Simulation summary

r2SCAN+rVV10 predicts that the reaction ZnEt* → Zn* + Et* (further dissociation; following ZnEt2 → ZnEt* + Et*; the grafted Zn is bonded to one O of the surface) on monoclinic-phase ZrO2(-111) with no adsorbates (1.33 nm² cell) (remark: the saddle may be that of another motion) has a d(C–Zr) at the TS (bond formed) of 2.34 Å, a d(Zn–O) at the TS (bond formed) of 1.90 Å, a TS bond length of the Zn–C bond that is cleaved of 3.20 Å and a lower limit of the transition-state imaginary frequency of 51 cm^-1.